Ga13O2N11 in I-4m2 by DFT (PBEsol) → ρ 5.98 g/cm³, formation energy with respect to competing phases 116 meV/atom, density of states at the Fermi level 0.10 per eV per atom
LiBe2GaSe4 in I-42m by r²SCAN+rVV10 → ρ 4.35 g/cm³, formation energy with respect to competing phases 38 meV/atom, E$_{coh}$ 3.86 eV atom⁻¹
trigonal BiPb$_2$TlAsF$_5$ in P3m1, trigonal by rev-vdW-DF2 → ρ 7.54 g/cm³, formation energy with respect to competing phases 50 meV/atom
L21 AlTaNi$_2$ by r²SCAN+rVV10 → ρ 10.41 g/cm³, formation energy with respect to competing phases 12 meV/atom, E$_{coh}$ 5.95 eV atom⁻¹, density of states at the Fermi level 0.51 per eV per atom
cubic Ru$_2$TiSc in Fm-3m, cubic by DFT (PBEsol) → ρ 8.21 g/cm³, formation energy with respect to competing phases 22 meV/atom, density of states at the Fermi level 0.51 per eV per atom
trigonal Sn$_5$Ba$_9$Br$_{16}$ in P3m1, trigonal by DFT (r2SCAN) → ρ 4.67 g/cm³, formation energy with respect to competing phases 28 meV/atom, E$_{coh}$ 3.94 eV atom⁻¹, density of states at the Fermi level 0.09 per eV per atom
PdAlO2 in R-3m by DFT (r2SCAN) → ρ 6.63 g/cm³, formation energy with respect to competing phases -11 meV/atom, E$_{coh}$ 5.57 eV atom⁻¹, density of states at the Fermi level 0.11 per eV per atom
monoclinic GeSbSe in C2/m, monoclinic by r²SCAN+rVV10 → ρ 5.34 g/cm³, formation energy with respect to competing phases 66 meV/atom, E$_{coh}$ 3.28 eV atom⁻¹
triclinic Bi$_4$Pb$_7$Te$_{13}$ in P-1, triclinic by r²SCAN+rVV10 → ρ 7.67 g/cm³, formation energy with respect to competing phases 29 meV/atom, E$_{coh}$ 3.06 eV atom⁻¹
cubic SnInPd$_2$ in Fm-3m, cubic by DFT (r2SCAN) → ρ 10.37 g/cm³, formation energy with respect to competing phases 95 meV/atom, E$_{coh}$ 3.91 eV atom⁻¹, density of states at the Fermi level 0.29 per eV per atom
orthorhombic Fe$_2$MgF$_6$ in Pnnm, orthorhombic by r²SCAN+U → ρ 3.73 g/cm³, formation energy with respect to competing phases 87 meV/atom
rhombohedral Be$_4$Ni$_4$P in R3m, rhombohedral by DFT (PBEsol) → ρ 5.87 g/cm³, density of states at the Fermi level 0.38 per eV per atom
rhombohedral BaCa$_{2}$Zn$_{4}$ON$_{4}$ in R$\bar{3}$m by DFT (r2SCAN) → ρ 5.66 g/cm³, formation energy with respect to competing phases 70 meV/atom, E$_{coh}$ 3.72 eV atom⁻¹
monoclinic CdSr$_4$Si in P2$_1$/m, monoclinic by DFT (r2SCAN) → ρ 3.72 g/cm³, formation energy with respect to competing phases 34 meV/atom, E$_{coh}$ 2.47 eV atom⁻¹, density of states at the Fermi level 0.52 per eV per atom
Ti2N2F in I4/mmm by DFT (r2SCAN) → ρ 4.51 g/cm³, formation energy with respect to competing phases -27 meV/atom, E$_{coh}$ 6.29 eV atom⁻¹, density of states at the Fermi level 0.39 per eV per atom
rhombohedral H$_3$O$_4$N in R3c, rhombohedral by r²SCAN+rVV10 → ρ 1.93 g/cm³, formation energy with respect to competing phases 8 meV/atom, E$_{coh}$ 3.64 eV atom⁻¹; vs experimental value: H3O4N (solid, Pna21): density 1.764 g/cm³ (194 K)